{"compound": "monoclinic (P21/c) HfO2 with Sc on 6.25% of the cation sites and compensating vacancies on 1.56% of the O sites", "system": "stress-free, one quasi-random Hf30Sc2O63 cell", "method": "HSE06", "remark": "not checked against measurements", "shortest edge of the pseudocubic cell [Å]": 5.132, "middle edge of the pseudocubic cell [Å]": 5.169, "longest edge of the pseudocubic cell [Å]": 5.298}
{"compound": "ZrO2 in the tetragonal P42/nmc structure with Bi replacing 6.25% of the cations, charge-balanced by vacancies on 1.56% of the O sites", "system": "σ = 0, single SQS configuration, Zr30Bi2O63", "method": "HSE06", "remark": "not checked against measurements; the tetragonal cell is distorted, and is tetragonal only on average", "shortest edge of the pseudocubic cell [Å]": 5.106, "middle edge of the pseudocubic cell [Å]": 5.109, "longest edge of the pseudocubic cell [Å]": 5.238}
{"compound": "polar orthorhombic (Pca21) HfO2 with Si on 6.25% of the cation sites", "system": "clamped to the polar phase's (001) plane at +2% biaxial strain, in its own lowest orientation, one quasi-random Hf30Si2O64 cell", "method": "r2SCAN", "remark": "not checked against measurements", "shortest edge of the pseudocubic cell [Å]": 4.960, "middle edge of the pseudocubic cell [Å]": 5.097, "longest edge of the pseudocubic cell [Å]": 5.404}
{"compound": "Sn-doped tetragonal HfO2 (P42/nmc) with 6.25% of the cation sites substituted", "system": "σ = 0, single SQS configuration, Hf30Sn2O64", "method": "HSE06", "remark": "not checked against measurements; the tetragonal cell is distorted, and is tetragonal only on average", "shortest edge of the pseudocubic cell [Å]": 5.072, "middle edge of the pseudocubic cell [Å]": 5.085, "longest edge of the pseudocubic cell [Å]": 5.221}